| Crystal | Space group | Case | Theory | EA [eV] |
|---|---|---|---|---|
| orthorhombic Na2CrO4 (sodium chromate) | Cmcm, no. 63 | (010) facet, top layer a half-occupied layer of O, then Na, from the bulk band edges | HSE06 | 3.85 |
| hexagonal LaSiO3F | P-62c, no. 190 | (10-12) facet, top layer F, then SiO2, from the bulk band edges | r²SCAN | 1.80 |
| scheelite scandium vanadate | - | (101) facet, top layer ScO, then O, from the bulk band edges | HSE06 | 3.52 |
| tetragonal Zn2La2SbAsO2 | P4mm, no. 99 | (100) facet, top layer LaZnSbO, then LaZnAsO, from the bulk band edges | HSE06 | 3.02 |
| monoclinic EuAl3(BO3)4 (europium aluminum borate) | C2, no. 5 | (110) facet, top layer O, then O and Al, from the bulk band edges | r²SCAN | 7.00 |
| MgHg4Te5 | I-4m2 | (1110) surface, ending in MgHg4Te5 over MgHg4Te5, from the bulk band edges | r²SCAN+rVV10 | 5.09 |
| monoclinic Ba5Bi2O10 (barium bismuth oxide) | Cc, no. 9 | (010) facet, top layer Ba2O2, then O, from the bulk band edges | r²SCAN | 2.36 |
| K4(H6TeO6)(P4O12)·2H2O | C2/c | (001) surface, ending in H over O, KHO (out of KH2O3) and OP, from the bulk band edges | HSE06 | 2.11 |
| Rb3PO4 | Pnma | (011) surface, ending in Rb over Rb and O, from the bulk band edges | HSE06 | -0.82 |
| orthorhombic MgCd2O3 (magnesium cadmium oxide) | Cmc21, no. 36 | (100) facet, top layer Cd, then O, from the bulk band edges | r²SCAN | 4.81 |
| orthorhombic MgZr2O5 (magnesium zirconium oxide) | Cmcm, no. 63 | (110) facet, top layer 2 O, then O, from the bulk band edges | HSE06 | 1.76 |
| tetragonal ZnBe3O4 (zinc beryllium oxide) | I-42m, no. 121 | (103) facet, top layer a half-occupied layer of Zn, then O, from the bulk band edges | r²SCAN | 1.36 |